According to rVV10, ordered In0.5Ga0.5At3 (space group C2, #5) (remark: doubtful: the gap is so narrow that the bands may be inverted) has a conduction-band effective mass of 0.07 m0.